Computed values

Compound & Space group & Functional & Result \\
\hline
C$_{11}$H$_{13}$NO & P2$_1$, monoclinic & r²SCAN+rVV10 & abs(C$_Q$) for N 3.36 MHz; maximum nitrogen nuclear quadrupole resonance (NQR) frequency 2.62 MHz \\
Mg$_3$Ni$_2$Si & Fd$\bar{3}$m, cubic & r²SCAN & abs(C$_Q$) for Ni 13.7 MHz; maximum nickel nuclear quadrupole resonance (NQR) frequency 6.87 MHz; EFG V$_{zz}$ (Si) -3.47 ×10²¹ V/m²; Si quadrupolar asymmetry parameter η$_Q$ 0.00 \\